Calculated properties

ordered GeS₀.₇₅Se₀.₂₅Te [P3m1, no. 156] by r2SCAN+rVV10 => electronic DOS in a window of about ±0.4 eV centered on the Fermi energy 0.606 states/eV per atom
Hf₂CrMn₃ [R3̄m, no. 166], ε_[11̄00] = -0.75%, uniaxial by r2SCAN meta-GGA (remark: doubtful) => a-axis length 5.161 Å, c lattice constant 11.99 Å, ρ 10.29 g/cm3, nearest-neighbor distance averaged over all atoms 2.633 Å, shortest bond length from Hf to its first coordination sphere 2.912 Å, longest Hf–X distance (X = first-shell neighbor) 3.158 Å
TiRh₄Pt [F4̄3m, no. 216] by r2SCAN meta-GGA => enthalpy of formation -0.11 eV/atom
SrBi2ZrO6 [R3] by r2SCAN meta-GGA => static relative permittivity 32.4
Sr2SnSe3 [P-3m1] by GGA-PBEsol => enthalpy of formation -1.50 eV/atom
Ti₂NbSi₂ [P4/mbm, no. 127], ε_[110] = -1.5%, uniaxial by HSE06 hybrid DFT => calculated electronic band gap 0.00 eV
NaAgTiF6 [P312] by GGA-PBEsol (remark: without LO-TO splitting) => highest phonon wavenumber at q = 0 (without LO–TO splitting) 569 cm^-1
Ba₁₀LaEu [I4/mmm, no. 139] by GGA-PBEsol => min. optical phonon freq. at Γ (imag. as negative) 27.02 cm^-1